Calculated properties

| formula | space group | experiment | functional | remark | E_f [eV per atom] |
|---|---|---|---|---|---|
| cubic Au₃Co | Pm3̄m | - | r²SCAN | not the ground state; doubtful: it includes the strain energy of another functional's geometry | 0.1 |
| orthorhombic SiO₂ (silicon(IV) oxide) | Cmce | SiO2 (cristobalite): formation enthalpy = -909.5 kJ/mol (298 K) | GGA-PBE | doubtful: it includes the strain energy of another functional's geometry | -2.7 |
| orthorhombic SnGe₉ | Imm2 | - | GGA-PBEsol | - | 0.0 |
| tetragonal Cu₃Ni | P4/mmm | - | DFT-LDA | - | 0.0 |
| monoclinic In₄P₃Cl₃ | Cm | - | DFT-LDA | doubtful: it includes the strain energy of another functional's geometry | -0.5 |
| triclinic ZnAg₂SiSe₄ | P1 | - | r2SCAN+D3(BJ) | doubtful: it includes the strain energy of another functional's geometry | -0.4 |
| trigonal Ru₂Mo₂CP₃ | P3m1 | - | r²SCAN | - | -0.2 |
| trigonal In₂AlN₃ | P3m1 | - | MACE-MPA-0 (machine-learned potential) | doubtful: it includes the strain energy of another functional's geometry | -0.2 |
| monoclinic PbCs₂GeO₄ | C2 | - | GGA-PBEsol | - | -1.5 |
| orthorhombic GaIn₂AlAs₂P₂ | Pmm2 | - | GGA-PBEsol | - | -0.3 |
| rutile-type magnesium difluoride | - | formation enthalpy = -268.4 kcal/mol, or -3.88 eV/atom (single crystal, 298.15 K, reaction calorimetry) | revPBE+D3(BJ) | - | -3.4 |
| hexagonal PbAuO₂ | P6₃/mmc | - | MACE-MPA-0 (machine-learned potential) | - | -0.7 |
| hexagonal V₄Pr₉B | P6₃/mmc | - | GGA-PBE | - | 0.3 |
| monoclinic Ni₂CoPtSi₄ | Pm | - | vdW-DF2 | - | -0.3 |
| monoclinic Sn₂Ge₅Te₇ | C2/m | - | PET-OMAD-S (machine-learned potential) | - | -0.1 |
| trigonal Mo₂WTaP₄ | P3m1 | - | r2SCAN+rVV10 | doubtful: it includes the strain energy of another functional's geometry | 0.1 |
| monoclinic PdPtSi₂ | P2₁/m | - | SCAN | doubtful: it includes the strain energy of another functional's geometry | -0.7 |
| monoclinic In₄SeS₃ | Pm | - | PET-OMat-S (machine-learned potential) | doubtful: it relaxed to a cell whose proportions differ from the given one's by over 8% | -0.5 |
| Ba2SrHf3O9 | P4/mmm | - | revPBE | doubtful: it includes the strain energy of another functional's geometry | -3.3 |
| Al2Nb | P6/mmm | - | r²SCAN | doubtful: it includes the strain energy of another functional's geometry | -0.3 |
| orthorhombic W₂TaMo | Cmm2 | - | PET-OMat-S (machine-learned potential) | - | -0.1 |
| rhombohedral ScYTe₂ | R3̄m | - | GGA-PBEsol | - | -1.3 |
| hexagonal AlScAg₂O₄ | P6̄m2 | - | GGA-PBE | - | -2.1 |
| Ni4Sn3Si | Pm | - | GGA-PBEsol | - | -0.3 |